First-principles data

Calculations on a surface Co atom (bonded to 9 Co, and to Si of the adsorbate; 0.1 Å below the adsorbate-free surface's top heavy atom) beside reacted Si(nPr)Cl3 (split into C3H7ClSi (on Co) and 2 × Cl (on Co)) on clean Co(0001) (areal coverage of 1.19 per square nanometer) with PBEsol ΔSCF on r2SCAN+rVV10 geometries (remark: its lab check passed, but had no case like this; other products may be lower; about the mean of a spin-split line) yield a core-level Co 2p3/2 binding-energy shift (relative to the substrate's own line) of 0.01 eV.